{"compound": "TaMoRuNi5", "space_group": "Pmm2", "method": "SevenNet-0 (machine-learned potential)", "minimum optical phonon frequency ω_min at the Γ point (imaginary modes negative) [cm-1]": 84.28}
{"compound": "PdCuGa₂", "space_group": "P4/mmm, No. 123", "method": "HSE06", "minimum optical phonon frequency ω_min at the Γ point (imaginary modes negative) [cm-1]": 84.78}
{"compound": "ScZrBi", "space_group": "P4/nmm, No. 129", "method": "r2SCAN", "minimum optical phonon frequency ω_min at the Γ point (imaginary modes negative) [cm-1]": 64.43}
{"compound": "BaZnBiH", "space_group": "P3m1", "method": "optPBE-vdW", "minimum optical phonon frequency ω_min at the Γ point (imaginary modes negative) [cm-1]": 80.26}
{"compound": "K₂PdF₃Cl", "space_group": "Amm2, No. 38", "method": "SevenNet-0 (machine-learned potential)", "minimum optical phonon frequency ω_min at the Γ point (imaginary modes negative) [cm-1]": 60.23}
{"compound": "AuNi₂InSn₄", "space_group": "P3̄m1, No. 164", "method": "PBEsol", "minimum optical phonon frequency ω_min at the Γ point (imaginary modes negative) [cm-1]": 56.08}
{"compound": "Ta₅VPt₂", "space_group": "P4̄m2, No. 115", "method": "MACE-MPA-0 (machine-learned potential)", "minimum optical phonon frequency ω_min at the Γ point (imaginary modes negative) [cm-1]": 75.76}
{"compound": "CuLi₈", "space_group": "I4/mmm, No. 139", "method": "PET-OMat-S (machine-learned potential)", "minimum optical phonon frequency ω_min at the Γ point (imaginary modes negative) [cm-1]": 125.3}
{"compound": "TaMnPd₆", "space_group": "P4/mmm, No. 123", "method": "PBEsol", "minimum optical phonon frequency ω_min at the Γ point (imaginary modes negative) [cm-1]": 88.64}
{"compound": "PbSnGePAs", "space_group": "P1, No. 1", "method": "PET-MAD-S 1.6 (machine-learned potential)", "minimum optical phonon frequency ω_min at the Γ point (imaginary modes negative) [cm-1]": 47.62}
{"compound": "MgNb₂S₄", "space_group": "Pnnm, No. 58", "method": "PET-OMat-S (machine-learned potential)", "minimum optical phonon frequency ω_min at the Γ point (imaginary modes negative) [cm-1]": 58.36}
{"compound": "Au₂NbSe", "space_group": "R3̄m, No. 166", "method": "HSE06", "minimum optical phonon frequency ω_min at the Γ point (imaginary modes negative) [cm-1]": -40.23}
{"compound": "NiZr₄N₅", "space_group": "I4/m, No. 87", "method": "PBEsol", "minimum optical phonon frequency ω_min at the Γ point (imaginary modes negative) [cm-1]": -115.4}
{"compound": "C₇H₄Br₂S", "space_group": "P2₁/m, No. 11", "method": "rVV10", "minimum optical phonon frequency ω_min at the Γ point (imaginary modes negative) [cm-1]": 22.00}
{"compound": "MnFe2MgN", "space_group": "P4/mmm", "method": "PBEsol", "minimum optical phonon frequency ω_min at the Γ point (imaginary modes negative) [cm-1]": 169.2}
{"compound": "In₅GaAs₃Sb₃", "space_group": "P3m1, No. 156", "method": "MACE-MPA-0 (machine-learned potential)", "minimum optical phonon frequency ω_min at the Γ point (imaginary modes negative) [cm-1]": 23.39}
{"compound": "AlGa", "space_group": "R3̄m, No. 166", "method": "MACE-MPA-0 (machine-learned potential)", "minimum optical phonon frequency ω_min at the Γ point (imaginary modes negative) [cm-1]": 81.82}
{"compound": "GaAlPSb", "space_group": "P2/m", "method": "PBEsol", "minimum optical phonon frequency ω_min at the Γ point (imaginary modes negative) [cm-1]": 13.75}
{"compound": "WAu₇", "space_group": "I4/mmm, No. 139", "method": "PET-OMat-S (machine-learned potential)", "minimum optical phonon frequency ω_min at the Γ point (imaginary modes negative) [cm-1]": 43.07}
{"compound": "hexagonal lanthanum oxysulfide", "space_group": "P3̄m1, No. 164", "system": "under biaxial strain of +4.5% in the (0001) plane", "method": "r2SCAN", "minimum optical phonon frequency ω_min at the Γ point (imaginary modes negative) [cm-1]": 96.91}
{"compound": "CuAgAsO3", "space_group": "Pc", "method": "r2SCAN", "minimum optical phonon frequency ω_min at the Γ point (imaginary modes negative) [cm-1]": 20.82}
{"compound": "matlockite-type BaFCl", "system": "in the BaFBr lattice", "method": "PET-OMat-S (machine-learned potential)", "minimum optical phonon frequency ω_min at the Γ point (imaginary modes negative) [cm-1]": 68.91}
{"compound": "NaBaCdSb", "space_group": "F4̄3m, No. 216", "method": "PBEsol", "minimum optical phonon frequency ω_min at the Γ point (imaginary modes negative) [cm-1]": 60.26, "n_e − n_o": 0.000}
{"compound": "Zr₆AuSn", "space_group": "Pm3̄, No. 200", "method": "PET-OMAD-S (machine-learned potential)", "minimum optical phonon frequency ω_min at the Γ point (imaginary modes negative) [cm-1]": 89.30}
{"compound": "CuAlTiSe₄", "space_group": "I4̄, No. 82", "method": "SevenNet-l3i5+D3(BJ) (machine-learned potential)", "minimum optical phonon frequency ω_min at the Γ point (imaginary modes negative) [cm-1]": 54.27}
{"compound": "CoPt₃Ti₃Al", "space_group": "C222, No. 21", "method": "EAM (force field)", "minimum optical phonon frequency ω_min at the Γ point (imaginary modes negative) [cm-1]": 58.45}
{"compound": "MoRh₆Sn", "space_group": "P4/mmm, No. 123", "method": "SevenNet-0 (machine-learned potential)", "minimum optical phonon frequency ω_min at the Γ point (imaginary modes negative) [cm-1]": 71.17}
{"compound": "Rb2Sc2Bi2Te", "space_group": "I4/mmm", "method": "PET-OMat-S (machine-learned potential)", "minimum optical phonon frequency ω_min at the Γ point (imaginary modes negative) [cm-1]": -35.03}
{"compound": "antiperovskite Lu3AlC", "space_group": "Pm-3m", "method": "PBEsol", "minimum optical phonon frequency ω_min at the Γ point (imaginary modes negative) [cm-1]": 79.22}
{"compound": "PdNiSn", "space_group": "P6̄2m, No. 189", "method": "MACE-MPA-0 (machine-learned potential)", "minimum optical phonon frequency ω_min at the Γ point (imaginary modes negative) [cm-1]": 68.09}
{"compound": "Sc2Te2Se", "space_group": "Immm", "method": "MACE-MPA-0 (machine-learned potential)", "minimum optical phonon frequency ω_min at the Γ point (imaginary modes negative) [cm-1]": 59.09}
{"compound": "Ti₂AuNiCu₂In₂", "space_group": "P4̄m2, No. 115", "method": "PBEsol", "minimum optical phonon frequency ω_min at the Γ point (imaginary modes negative) [cm-1]": 28.59}